Simulation summary

RPBE on r2SCAN geometries predicts that a zinc interstitial in orthorhombic MoN in Pnma, no. 62 (remark: not checked against measurements; the perfect host can distort, which makes this less sure) has a dissolution energy of Zn, referenced to bulk Zn of 7.04 eV.